{"compound": "intermetallic ZrAu2Ga", "space_group": "Fm-3m, cubic", "system": "(110) face, 7.0 Å thin film", "method": "r²SCAN+SOC", "remark": "doubtful", "density of electronic states g(E) within roughly 0.2 eV on either side of the Fermi level [states/eV per atom]": 0.625}
{"compound": "tantalum niobium silicide TaNbSi", "system": "film with its surfaces parallel to the (110) planes, ~9 Å slab cut parallel to the {112} planes of the tetragonal parent structure", "method": "PBEsol", "density of electronic states g(E) within roughly 0.2 eV on either side of the Fermi level [states/eV per atom]": 0.758}
{"compound": "strontium nitride SrN", "space_group": "C2/m, monoclinic", "method": "LDA", "density of electronic states g(E) within roughly 0.2 eV on either side of the Fermi level [states/eV per atom]": 0.527}
{"compound": "Zn2In3", "space_group": "P4/mbm", "method": "HISS", "density of electronic states g(E) within roughly 0.2 eV on either side of the Fermi level [states/eV per atom]": 0.344}
{"compound": "ordered Zr0.5Ti0.5N", "space_group": "I41/amd, tetragonal", "system": "(001) face, 8.8 Å thin film", "method": "PBEsol", "density of electronic states g(E) within roughly 0.2 eV on either side of the Fermi level [states/eV per atom]": 0.506}
{"compound": "intermetallic Hf4RuRh3", "space_group": "I4/mmm, tetragonal", "system": "(100) face, 11.3 Å thin film", "method": "r²SCAN", "density of electronic states g(E) within roughly 0.2 eV on either side of the Fermi level [states/eV per atom]": 0.560}
{"compound": "intermetallic Mg3Y2Au4", "space_group": "P-3m1, trigonal", "system": "(0001) face, 9.5 Å thin film", "method": "PBEsol", "density of electronic states g(E) within roughly 0.2 eV on either side of the Fermi level [states/eV per atom]": 0.588}
{"compound": "Fe2Co", "space_group": "P-3m1", "method": "r²SCAN", "density of electronic states g(E) within roughly 0.2 eV on either side of the Fermi level [states/eV per atom]": 0.345, "spin polarisation in the vicinity of the Fermi level [%]": -24.83, "maximum spin magnetic moment on a single atom [μB]": 2.946}
{"compound": "intermetallic IrNi5", "space_group": "P-62m, hexagonal", "method": "HSE06", "density of electronic states g(E) within roughly 0.2 eV on either side of the Fermi level [states/eV per atom]": 0.332, "spin polarisation in the vicinity of the Fermi level [%]": -39.90, "maximum spin magnetic moment on a single atom [μB]": 0.993}
{"compound": "Nb3Si2", "space_group": "P4/mbm", "system": "(101) surface, 7.7 Å film", "method": "HSE06", "density of electronic states g(E) within roughly 0.2 eV on either side of the Fermi level [states/eV per atom]": 0.428}
{"compound": "Nb3V", "space_group": "Fm-3m", "system": "(110) surface, 6.8 Å film", "method": "PBEsol", "density of electronic states g(E) within roughly 0.2 eV on either side of the Fermi level [states/eV per atom]": 1.435}
{"compound": "HfZr4C4N", "space_group": "I4/mmm, tetragonal", "method": "HSEsol", "density of electronic states g(E) within roughly 0.2 eV on either side of the Fermi level [states/eV per atom]": 0.124}